With r²SCAN, we obtain for a (114) slab of NdCu9Sn4 [#140] a surface energy of 1.05 J/m2.